Compound	Symmetry	System	Theory	Remark	Result
Ca2BiSbSe4F2	Imma	-	r2SCAN+D3(BJ)	-	CaBiSe<sub>2</sub>F–CaSbSe<sub>2</sub>F mixing energy (P4/nmm endmembers as reference) 3.702 meV/atom
monoclinic Pb<sub>8</sub>Se<sub>5</sub>Te<sub>3</sub>	No. 12	As<sub>Te</sub> center (site 1 of 2), site fraction 1/9	PBEsol	-	substitution energy 1.27 eV
(110) tetragonal Ni<sub>4</sub>PdSc<sub>5</sub> surface	No. 123	6.7 Å slab	r²SCAN	-	work function φ 3.65 eV
hexagonal Mo<sub>2</sub>Se<sub>3</sub>Te	No. 187	Br<sub>Te</sub> center, site fraction 1/6	DD-r2SCANH	-	theoretical ε(lowest unoccupied) − ε(highest occupied) 0.000 eV; maximum local spin moment 0.180 μ_B
orthorhombic BaGaGePbPt	No. 39	-	PBEsol	-	compression modulus 68 GPa
Heusler CeCu2In	-	Au_Cu, 1/16 substitution	PBEsol	doubtful	degree of spin polarisation around E<sub>F</sub> 16.82 %; total spin magnetic moment of the cell 1.478 μ_B; maximum local spin moment 0.188 μ_B
IrCoPtAl	P4mm	(110) surface, 5.9 Å film	r²SCAN	-	work function φ 4.87 eV
MnPd4Ni4	I4/mmm	-	HSE06	-	net magnetic moment μ 0.95 μB per atom
tetragonal AuNiPt<sub>4</sub>	No. 123	neutral V<sub>Pt</sub> center (next to 4 Ni and 8 Pt), 24-atom supercell, referenced to the pure elements	LDA	doubtful: it includes the strain energy of another functional's geometry	ΔE<sub>f</sub> 1.79 eV
cubic Br<sub>12</sub>CsPb<sub>4</sub>Rb<sub>3</sub>	No. 229	-	PET-OMAD-S (machine-learned potential)	doubtful: the cell and its end members may not have kept one structure	CsPbBr<sub>3</sub>–RbPbBr<sub>3</sub> mixing energy (Pm-3m endmembers as reference) -0.028 meV/atom
triclinic Ge<sub>3</sub>SiSn<sub>2</sub>	No. 1	-	HSE06	-	theoretical ε(lowest unoccupied) − ε(highest occupied) 0.041 eV
trigonal Ag<sub>3</sub>Au<sub>2</sub>Mg<sub>4</sub>	No. 164	neutral Mg<sub>Ag</sub> center (8-fold site), 36-atom supercell, referenced to the pure elements	HSE06	doubtful: it includes the strain energy of another functional's geometry	ΔE<sub>f</sub> 0.27 eV
VRh	-	(001) film, about 13 Å thick (on the ordered crystal's own axes), with Ir for the outermost Rh	v2-sregTM	-	density of states N(E) averaged over approximately E<sub>F</sub> ± 0.2 eV 0.988 states/eV per atom
S<sub>3</sub>Sn<sub>2</sub>	-	neutral Sn<sub>S</sub> center (3-fold site) in a sheet, in the sulfur-rich limit, using a cell of 30 atoms	r²SCAN	-	ΔE<sub>f</sub> 3.54 eV
Ti3Se5	P-1	neutral Ti vacancy (site 3 of 4), 32-atom cell	HISS	-	density of states N(E) averaged over approximately E<sub>F</sub> ± 0.4 eV 0.304 states/eV per atom
monoclinic Co<sub>3</sub>Cs<sub>2</sub>S<sub>4</sub>	No. 12	Rb<sub>Cs</sub> center, site fraction 1/8	HSE06	-	theoretical largest energy gap near the Fermi level 1.996 eV; theoretical ε(lowest unoccupied) − ε(highest occupied) 1.996 eV; total spin magnetic moment of the cell 36 μ_B; maximum local spin moment 2.621 μ_B
orthorhombic Mo<sub>5</sub>W<sub>7</sub>	No. 65	neutral V<sub>W</sub> center (site 3 of 3), supercell of 24 atoms	r2SCAN+SOC	-	density of states N(E) averaged over approximately E<sub>F</sub> ± 0.4 eV 0.541 states/eV per atom
(0001) rhombohedral Pt<sub>3</sub>Te<sub>8</sub> surface	No. 148	3.6 Å slab	PBEsol	-	γ<sub>surf</sub> 0.44 J m⁻²
(110) monoclinic Bi<sub>4</sub>CaY<sub>3</sub> surface	No. 13	11.2 Å slab	HSEsol	-	work function φ 4.56 eV
(010) orthorhombic Al<sub>5</sub>Rh<sub>6</sub>Ti surface	No. 65	6.3 Å slab	r²SCAN	doubtful	density of states N(E) averaged over approximately E<sub>F</sub> ± 0.2 eV 0.662 states/eV per atom
(110) tetragonal MgTiZr<sub>2</sub> surface	No. 123	8.5 Å slab	HISS	-	density of states N(E) averaged over approximately E<sub>F</sub> ± 0.2 eV 0.709 states/eV per atom
MgY2Te4	C2/m	-	PBEsol	-	cell volume per atom 31.1 Å³ per atom
tetragonal ClNa<sub>3</sub>O<sub>4</sub>W	No. 129	P<sub>O</sub> center, site fraction 1/16	HSE06	-	substitution energy 5.70 eV
(100) monoclinic Ni<sub>4</sub>Pd surface	No. 12	7.2 Å slab	PBEsol	-	net magnetic moment μ 0.60 μB per atom